Simulation summary

- V atom dissolved interstitially in amorphous Ru$_{80}$P$_{20}$, starting positions at the largest voids, after relaxation, mean over sites: r²SCAN (remark: a learned potential made the glass) Bader charge of V (at rest) 1.17 e, Bader volume of V (at rest) 8.5 Å³, magnetic moment of V (at rest) 0 μB, distance from V to its nearest atom (at rest) 2.36 Å
- PtAl2 (Fm-3m), V on Pt's site: r²SCAN Bader charge of V -0.58 e, magnetic moment of V 2.78 μB, relaxation volume 6.1 Å³, shortest V-Al distance 2.64 Å